Computed values

According to r2SCAN+U, CaLaFeWO6 (space group Pc) has a bulk modulus B0 of 151 GPa.
According to DFT (r2SCAN), ScNaSi2O6 pyroxene has a bulk modulus B0 of 112 GPa.